{"compound": "C14N2H6SeS", "space_group": "#1", "method": "HSE06+D3(BJ)", "calculated band gap [eV]": 2.16}
{"compound": "Mg2Ge2SbAs3", "space_group": "C2", "method": "HSE", "calculated band gap [eV]": 1.23}